Calculated properties

Crystal & System & Functional & Remark & Binding energy (positive means attraction) for p-type limit, E$_{F}$ = E$_{v}$ [eV] \\
\hline
gallium arsenide & arsenic-vacancy pair (AsGa–VGa) & HSE06 & As_Ga–v_Ga(+1) can rearrange into a lower defect; As_Ga–v_Ga can rearrange into a lower defect; v_Ga can rearrange into a lower defect & 0.70 \\